## 0.25 ML O(hcp)/Ru(0001)-(2×2), surface O atom (bonded to Ru, and to C of the adsorbate; 0.9 Å above the adsorbate-free surface's top heavy atom) beside intact adsorbed thiophene, adsorption density 0.99 nm⁻²
r2SCAN+rVV10 results
remark: partly dissociated, with a bond stretched by over 18%; a bond of the surface opens
bond length O-Ru: 2.05 Å
bond length O-C (to the adsorbate): 1.32 Å

## bare Pt(111) surface, O atom (in O3Ru; bonded to Ru) of the adsorbed product of the step RuO4 → RuO3* + O*, adsorption density 0.94 nm⁻²
r2SCAN+rVV10 results
remark: the program warned about the relaxation's electronic state; the product may have lower forms
bond length O-Ru: 1.67 Å
height above the adsorbate-free surface's top heavy atom: 3.4 Å

## bare RuO2(110), surface O atom (bonded to 2 Ru; level with the surface's top heavy atom; one of 6 alike)
r2SCAN+rVV10 results
bond length O-Ru: 1.91 Å

## fluorinated monoclinic HfO₂(-111) surface (18.3 F/nm²), O atom (bonded to Ru; one of 3 alike) of intact adsorbed RuO4, adsorption density 0.76 nm⁻²
r2SCAN+rVV10 results
remark: the surface is metastable, as it has a lower form; a bond of the surface opens
bond length O-Ru: 1.67 Å
height above the adsorbate-free surface's top heavy atom: 2.7 Å

## Cl-terminated Si(100)-(2×1) (one Cl per dimer atom), O atom (bonded to Ru, and to Si of the surface; one of 2 alike) of intact adsorbed RuO4, adsorption density 0.85 nm⁻²
r2SCAN+rVV10 results
remark: at best metastable, as a reacted form is lower; a bond of the surface opens
bond length O-Ru: 1.91 Å
bond length O-Si (to the surface): 1.70 Å
height above the adsorbate-free surface's top heavy atom: -0.2 Å

## dried amorphous SiO2, with strained, exposed Si and 1.4 free OH per nm², O atom (bonded to Ru; one of 3 alike) of intact adsorbed RuO4, coverage 0.69 per nm²
r2SCAN+rVV10 results
remark: one small patch, and a learned potential made the glass; the surface is metastable, as it has a lower form
bond length O-Ru: 1.68 Å
height above the adsorbate-free surface's top heavy atom: 0.1 Å